1. oxygen vacancy with 2 incorporated hydrogen atoms near the interface of amorphous Al2O3 on amorphous InGa3Zn2O8, 2.6 Å deep in a-InGa3Zn2O8, measured from interface 1: HSE06 (remark: one site in one model; includes a wider rearrangement of the stack; a lower structure may be missing; not checked against measurements) energy required to remove 2 H as free atoms, with the charge staying at +2 5.95 eV
2. oxygen vacancy with 2 incorporated hydrogen atoms near the interface of amorphous HfO2 on amorphous InGaZn4O7, 0.9 Å deep in a-InGaZn4O7, measured from interface 2: r2SCAN (remark: one site in one model; a nearby site is lower; a lower state of another sort isn't counted; not checked against measurements) energy required to remove 2 H as free atoms, with the charge staying at +1 4.20 eV
3. an O vacancy with added 2 H near the interface of amorphous Al2O3 on amorphous InGaZnO4, 5.1 Å into the amorphous Al2O3 from interface 2: HSE06 (remark: one site in one model; includes a wider rearrangement of the stack; a lower structure may be missing; not checked against measurements) energy required to remove 2 H as free atoms, with the charge staying at +2 4.91 eV
4. V_Ga + 2H complex near the amorphous SiO2/amorphous InGaZnO4 interface, 2.6 Å deep in a-InGaZnO4, measured from interface 1: HISS (remark: one site in one model; the defect moves or rebonds away from this site; includes a wider rearrangement of the stack; not checked against measurements) energy required to remove 2 H as free atoms, with the charge staying at +2 8.57 eV
5. oxygen vacancy with 2 incorporated hydrogen atoms near the interface of amorphous HfO2 on amorphous InGa3Zn2O8, 0.2 Å deep in a-HfO2, measured from interface 1: r2SCAN (remark: one site in one model; not checked against measurements) energy required to remove 2 H as free atoms, with the charge staying at 0 4.53 eV
6. oxygen vacancy with 2 incorporated hydrogen atoms near the interface of amorphous HfO2 on amorphous In3GaZn2O8, 0.1 Å deep in a-HfO2, measured from interface 1: HSE06 (remark: one site in one model; a lower structure may be missing; the passivant doesn't stay bonded at the defect; not checked against measurements) energy required to remove 2 H as free atoms, with the charge staying at +2 4.82 eV
7. regular Si-Si bond with added 2 H near the interface of SiO2 on Si(001) (model 2), 1.9 Å from interface 1 on the Si side: HSE06 (remark: one site in one model; the defect moves or rebonds away from this site; not checked against measurements) energy required to remove 2 H as free atoms, with the charge staying at 0 4.61 eV, binding energy (positive if bound) relative to 2 free H atoms (Fermi level at the VBM of Si) 4.61 eV, binding energy (positive if bound) relative to 2 free H atoms (Fermi level at mid-gap of Si) 4.61 eV, binding energy (positive if bound) relative to 2 free H atoms (Fermi level at the CBM of Si) 4.61 eV
8. an O vacancy with added 2 H near the interface of amorphous HfO2 on amorphous In2O3, 2.0 Å into the amorphous HfO2 from interface 1: r2SCAN (remark: one site in one model; a lower structure may be missing; not checked against measurements) energy required to remove 2 H as free atoms, with the charge staying at +2 5.27 eV
9. oxygen vacancy with 2 incorporated hydrogen atoms near the interface of amorphous HfO2 on amorphous SiO2, 0.3 Å deep in a-HfO2, measured from interface 1: HISS (remark: one site in one model; a lower structure may be missing; not checked against measurements) energy required to remove 2 H as free atoms, with the charge staying at +2 4.60 eV, energy required to remove 2 H as free atoms, with E_F at the mid-gap of amorphous HfO2 4.60 eV
10. oxygen vacancy with 2 incorporated hydrogen atoms near the interface of amorphous Al2O3 on amorphous SiO2, 1.2 Å deep in a-Al2O3, measured from interface 1: r2SCAN (remark: one site in one model; a nearby site is lower; a lower state of another sort isn't counted; not checked against measurements) energy required to remove 2 H as free atoms, with the charge staying at 0 5.98 eV, binding energy of 2 H relative to free atoms (positive = bound), with the Fermi level at the conduction band minimum of amorphous Al2O3 5.98 eV
11. oxygen vacancy with 2 incorporated hydrogen atoms near the interface of amorphous Al2O3 on amorphous InGaZn4O7, 5.2 Å deep in a-Al2O3, measured from interface 1: r2SCAN (remark: one site in one model; a nearby site is lower; a lower state of another sort isn't counted; includes a wider rearrangement of the stack; a lower structure may be missing; the passivant doesn't stay bonded at the defect; an unsure charge correction; not checked against measurements) total energy gain from adding 2 free H atoms, with the Fermi level at the top of the valence band of amorphous InGaZn4O7 7.57 eV, energy required to remove 2 H as free atoms, with E_F at the mid-gap of amorphous InGaZn4O7 6.25 eV, binding energy of 2 H relative to free atoms (positive = bound), with the Fermi level at the conduction band minimum of amorphous InGaZn4O7 4.93 eV